Computed values

formula & symmetry & case & theory & formation enthalpy [eV] \\
\hline
tetragonal MoWGe$_{2}$Si$_{2}$ & P4mm & neutral germanium-on-silicon antisite (Ge$_\text{Si}$) (next to 5 Ge, 4 Mo and 1 W), pure-element reservoirs, 24-atom supercell & r2SCAN meta-GGA & 0.54 \\